{"formula": "RbBi2F8", "sg": "C2/m", "xc": "DFT (r2SCAN)", "ε2^inter(3 eV)": 0.24, "ε2^inter(5 eV)": 1.2}
{"formula": "YRh2In2", "sg": "P21/m", "xc": "DFT (r2SCAN)", "ε2^inter(3 eV)": 10, "ε2^inter(5 eV)": 7.8}
{"formula": "Ga4Nb2Ca", "sg": "No. 139", "xc": "DFT (r2SCAN)", "ε2^inter(3 eV)": 17, "ε2^inter(5 eV)": 12}
{"formula": "HfZnIn", "sg": "P-6m2", "xc": "DFT (r2SCAN)", "ε2^inter(3 eV)": 18, "ε2^inter(5 eV)": 12}
{"formula": "Au8Cu4Sr", "sg": "No. 139", "xc": "DFT (r2SCAN)", "ε2^inter(0.5 eV)": 115, "ε2^inter(0.75 eV)": 85, "ε2^inter(1 eV)": 49, "ε2^inter(1.25 eV)": 29, "ε2^inter(1.5 eV)": 17, "ε2^inter(2 eV)": 10}
{"formula": "Y4BiSeS2", "sg": "P2/m", "xc": "DFT (r2SCAN)", "ε2^inter(0.5 eV)": 40, "ε2^inter(0.75 eV)": 25, "ε2^inter(1 eV)": 15, "ε2^inter(1.25 eV)": 15, "ε2^inter(1.5 eV)": 12, "ε2^inter(2 eV)": 7.7}
{"formula": "K2TlC2O6", "sg": "No. 12", "xc": "DFT (r2SCAN)", "ε2^inter(3 eV)": 1.3, "ε2^inter(5 eV)": 0.22}
{"formula": "ZnAgCuHf", "sg": "No. 216", "xc": "DFT (r2SCAN)", "ε2^inter(0.5 eV)": 15, "ε2^inter(0.75 eV)": 28, "ε2^inter(1 eV)": 32, "ε2^inter(1.25 eV)": 26, "ε2^inter(1.5 eV)": 22, "ε2^inter(2 eV)": 11}
{"formula": "Zn5PdTi4", "sg": "No. 123", "xc": "DFT (r2SCAN)", "ε2^inter(3 eV)": 11, "ε2^inter(5 eV)": 6.3}
{"formula": "ZnCaBa2", "sg": "No. 123", "xc": "DFT (r2SCAN)", "ε2^inter(3 eV)": 3.6, "ε2^inter(5 eV)": 2.9}
{"formula": "Ga9Ir2Ca", "sg": "No. 191", "xc": "DFT (r2SCAN)", "ε2^inter(3 eV)": 22, "ε2^inter(5 eV)": 7.7}
{"formula": "AlNb14Ti", "sg": "No. 123", "xc": "DFT (r2SCAN)", "ε2^inter(0.5 eV)": 100, "ε2^inter(0.75 eV)": 69, "ε2^inter(1 eV)": 57, "ε2^inter(1.25 eV)": 38, "ε2^inter(1.5 eV)": 28, "ε2^inter(2 eV)": 18}
{"formula": "AgPtCa2", "sg": "No. 11", "xc": "DFT (r2SCAN)", "ε2^inter(3 eV)": 8.3, "ε2^inter(5 eV)": 3.9}
{"formula": "Hf5Ru6Al", "sg": "Immm", "xc": "DFT (r2SCAN)", "ε2^inter(0.5 eV)": 23, "ε2^inter(0.75 eV)": 14, "ε2^inter(1 eV)": 13, "ε2^inter(1.25 eV)": 20, "ε2^inter(1.5 eV)": 25, "ε2^inter(2 eV)": 23}
{"formula": "Ti3ZnGa2", "sg": "P4/mmm", "xc": "DFT (r2SCAN)", "ε2^inter(0.5 eV)": 49, "ε2^inter(0.75 eV)": 43, "ε2^inter(1 eV)": 31, "ε2^inter(1.25 eV)": 23, "ε2^inter(1.5 eV)": 23, "ε2^inter(2 eV)": 17}
{"formula": "CuPdHf4P2", "sg": "No. 6", "xc": "DFT (r2SCAN)", "ε2^inter(0.5 eV)": 60, "ε2^inter(0.75 eV)": 41, "ε2^inter(1 eV)": 31, "ε2^inter(1.25 eV)": 21, "ε2^inter(1.5 eV)": 16, "ε2^inter(2 eV)": 14}
{"formula": "AlMoV2", "sg": "No. 123", "xc": "DFT (r2SCAN)", "ε2^inter(3 eV)": 22, "ε2^inter(5 eV)": 11}
{"formula": "Rh2CrSn", "sg": "P4/mmm", "xc": "DFT (r2SCAN)", "ε2^inter(3 eV)": 14, "ε2^inter(5 eV)": 12}
{"formula": "BaYAu2Sb2", "sg": "P-3m1", "xc": "r2SCAN+rVV10", "ε2^inter(0.5 eV)": 15, "ε2^inter(0.75 eV)": 7.5, "ε2^inter(1 eV)": 6.8, "ε2^inter(1.25 eV)": 8.0, "ε2^inter(1.5 eV)": 12, "ε2^inter(2 eV)": 24}
{"formula": "TiZr4SiSb2", "sg": "No. 140", "xc": "DFT (r2SCAN)", "ε2^inter(3 eV)": 13, "ε2^inter(5 eV)": 12}
{"formula": "AgPt5Pd2", "sg": "No. 55", "xc": "DFT (r2SCAN)", "ε2^inter(3 eV)": 10, "ε2^inter(5 eV)": 4.6}
{"formula": "KTlTe5", "sg": "Cm", "xc": "r2SCAN+rVV10", "ε2^inter(3 eV)": 11, "ε2^inter(5 eV)": 4.6}
{"formula": "La3CaSi8", "sg": "No. 115", "xc": "DFT (r2SCAN)", "ε2^inter(3 eV)": 14, "ε2^inter(5 eV)": 8.6}
{"formula": "Fe5Mn2V", "sg": "No. 139", "xc": "DFT (r2SCAN)", "ε2^inter(3 eV)": 19, "ε2^inter(5 eV)": 8.3}